Mn4Al2InGa in P4/mmm, No. 123, 1:1 superlattice by DFT-r2SCAN (remark: doubtful) -> formation energy from the elements -0.16 eV/atom
InCrFBrCl in Pmmm, No. 47, 1:1 superlattice by DFT-PBEsol -> formation energy from the elements -1.18 eV/atom
Co2NiCuAl2In2 in Pm, 2 + 2 superlattice by SevenNet-0 (machine-learned potential) -> mean atomic volume 14.1 Å³ per atom
Ga2SSe2 in I41md, No. 109 by PET-OMat-S (machine-learned potential) -> formation energy from the elements -0.60 eV/atom
Er2SbSe in R-3m by DFT-PBEsol -> mean atomic volume 26.5 Å³ per atom
SnGeSi6 in P2221, No. 17, 2:2 superlattice by GFN1-xTB (tight binding) -> mean atomic volume 23.3 Å³ per atom
Ag2Pt in P-3m1, No. 164 by DFT-HSE06 -> near-Fermi-level density of states (DOS, window half-width ≈ 0.4 eV) 0.277 states/eV per atom
SiGeS2Se2 in C2/m, No. 12, 1:1 superlattice by HSE06+D3 -> theoretical band gap 2.84 eV
LuKF4 in P4/mmm, No. 123 by DFT-HSE06 -> theoretical band gap 8.49 eV
Cs2CAs2 in C2/m by DFT (LDA) (remark: doubtful: it includes the strain energy of another functional's geometry) -> formation energy from the elements 0.09 eV/atom
tetragonal iron disilicide by DFT (LDA) -> near-Fermi-level density of states (DOS, window half-width ≈ 0.4 eV) 0.401 states/eV per atom
silver(II) oxide in C2/m, No. 12 by rev-vdW-DF2 -> near-Fermi-level density of states (DOS, window half-width ≈ 0.4 eV) 0.436 states/eV per atom